Calculated properties

α-cristobalite SiO2(101) slab with single (Q3) silanols at a coverage of 4.9 nm⁻², N atom (in C4H12NO3Si; bonded to 2 C and Si; accepting an H bond from O) of the adsorbed product of the step O-SiMe2(NMe2)* + O3 → O-SiMe(NMe2)(OOOMe)* (earlier: SiMe2(NMe2)2 binds at O-H and loses NMe2 as HNMe2), adsorption density 0.61 nm⁻²
functional: r²SCAN ΔSCF on r²SCAN+rVV10 geometries
remark: its lab check passed, but had no case like this; the product may have lower forms
BE(N 1s) relative to E_vac of the surface prior to adsorption (single-line experimental calibration): 404.50 eV